Computed values

Crystal; Case; Theory; Remark; Result
Zr at the coherent interface of Cu(111) with two sheets of h-BN; most stable site, one solute atom per 0.66 nm², matched at 1:1 surface cells, rotated by 0°, BN strained by 0.7% and 0.7%; r2SCAN+rVV10; an idealized interface, with no sites tried inside the BN; "shortest Zr-N distance from the solute 2.49 Å; shortest Zr-Cu distance from the solute 2.64 Å; shortest Zr-B distance from the solute 3.04 Å; Bader charge of the Zr solute 1.52 e; Hirshfeld magnetic moment of the Zr solute 0.00 μB; Voronoi volume of the Zr solute 15.3 Å³"
Zr at the coincidence interface of Ru(0001) with N-terminated TiN(111); most stable site, one solute atom per 1.01 nm², matched at 16:13 surface cells, rotated by 13.9°, TiN strained by 0.3% and 0.3%; r²SCAN; an idealized interface, with no sites tried inside the TiN; "shortest Zr-N distance from the solute 2.18 Å; shortest Zr-Ru distance from the solute 2.71 Å; Bader charge of the Zr solute 1.85 e; Voronoi volume of the Zr solute 13.1 Å³"
Zr at the coincidence interface of Rh(111) with β-Si3N4(0001); most stable site, one solute atom per 1.56 nm², matched at 25:3 surface cells, rotated by 30°, Si3N4 strained by 2% and 2%; r²SCAN; an idealized interface, with no sites tried inside the Si3N4; "shortest Zr-N distance from the solute 2.32 Å; shortest Zr-Rh distance from the solute 2.61 Å; shortest Zr-Si distance from the solute 2.85 Å; Bader charge of the Zr solute 1.94 e; Voronoi volume of the Zr solute 15.2 Å³"